formula & symmetry & system & functional & result & experiment \\
\hline
(110)-oriented tetragonal Al₂PSb surface & #122 & - & r²SCAN & IP 5.48 eV & - \\
monoclinic S₃Se₃Zr₂ & #6 & - & r²SCAN+rVV10 & total magnetic moment per atom 0.00 Bohr magnetons per atom & - \\
alpha-Fe₂O₄Si & - & - & PBEsol+DMFT at 600 K, paramagnetic & largest unscreened (instantaneous) local moment along one axis within DMFT 3.90 μB; largest PM-state long-lived site magnetic moment along one axis calculated with DMFT 3.88 μB; calculated energy gap of the paramagnetic state from dynamical mean-field theory 3.38 eV & - \\
triclinic Li₄Ni₅O₁₀ & #2 & - & r²SCAN & calculated bandgap 0.46 eV & - \\
triclinic MgO₃Si & #2 & - & r²SCAN & enthalpy of formation -2.96 eV atom⁻¹ & MgO3Si (phase not stated): formation enthalpy -1548 kJ/mol (298 K) \\
orthorhombic CuO₂Rb & #63 & - & r²SCAN & enthalpy of formation -1.14 eV atom⁻¹ & - \\
tetragonal GeMn₈ & #139 & double counting: fixed, bands: r2scan, kelvin: 600 & r²SCAN+DMFT at 600 K with a fixed double counting & magnetic-ion PDOS normalized to the total DOS at the poorer DMFT gap edge (0 when the gap is absent or determined by a wide band) 0.00 %; average long-lived magnetic moment of the Mn atoms from DMFT 3.05 μB & - \\
(010)-oriented monoclinic Li₃O₄Sb surface & #13 & - & r²SCAN & specific surface energy 0.99 J m-2 & - \\
orthorhombic Pd₄SiSn & #26 & - & r²SCAN+rVV10 & total magnetic moment per atom 0.00 Bohr magnetons per atom & - \\
Sr2NiCu & P63/mmc & - & r²SCAN+rVV10 & enthalpy of formation -0.01 eV atom⁻¹ & - \\
AgAsO3 & R-3 & (0001) surface & r²SCAN & specific surface energy 0.54 J m-2 & - \\
hexagonal Mn₅Si₃ & - & j: 0.5, double counting: fixed, bands: r2scan, kelvin: 600 & r²SCAN+DMFT at 600 K with J = 0.5 eV and a fixed double counting & magnetic-ion PDOS normalized to the total DOS at the poorer DMFT gap edge (0 when the gap is absent or determined by a wide band) 0.00 % & - \\
cubic F₆HfK₂ & #225 & - & r²SCAN & total magnetic moment per atom 0.00 Bohr magnetons per atom & - \\
orthorhombic AlHo & #63 & - & r²SCAN & mass density 6.65 g/cm³; density of states at the Fermi energy 0.588 per eV per atom & AlHo (Pbcm): density 6.892 g/cm³ (X-ray density) \\
zircon-type BO₄Ta & - & - & r²SCAN & mass density 8.00 g/cm³; decomposition energy ΔEd (compound minus competing phases) -68 meV/atom; atomisation energy per atom 7.18 eV atom⁻¹ & density 7.86 g/cm³ (behierite) \\
(120)-oriented tetragonal GeLa₃ surface & #86 & - & PBEsol & electron work function 2.98 eV & - \\
monoclinic Li₄Nb₂Ni₃O₁₆Sn₃ & #8 & - & r²SCAN+U & total magnetic moment per atom 0.00 Bohr magnetons per atom & - \\
(112̄1)-oriented hexagonal CoNdZn₄ surface & #187 & - & r²SCAN & electron work function 3.81 eV & - \\
half-Heusler AlLiSi & - & - & HSE06 & calculated bandgap 0.48 eV & - \\
defect chalcopyrite Ga₂HgTe₄ & #82 & - & r²SCAN+rVV10 & shear modulus of elasticity 19 GPa; modulus of elasticity in tension 47 GPa & - \\
tetragonal GeO₄V & #109 & - & r²SCAN+U & incompressibility 259 GPa & - \\
Ca2ZrF8 & I-42m & - & r²SCAN & total magnetic moment per atom 0.00 Bohr magnetons per atom & - \\
monoclinic Ag₂CdS₃SiTe & #8 & - & derived from DFT (r²SCAN) & band gap of the r2SCAN starting point for G0W0 0.99 eV & - \\
orthorhombic Ga₂SeSi & #33 & - & r²SCAN+rVV10 & total magnetic moment per atom 0.00 Bohr magnetons per atom & - \\